Calculated properties

formula & case & functional & remark & E_t − E_v (0/-1), Si0.25Ge0.75 [eV] \\
\hline
Ge dangling bond (backed by two Ge and one Si) with B in place of the Ge near the interface of SiO2 on relaxed Si0.25Ge0.75(001) & 0.5 Å from interface 2 on the Si0.25Ge0.75 side & TASK & one site in one model; the same calculation in HSE06 missed its lab check & 0.33 \\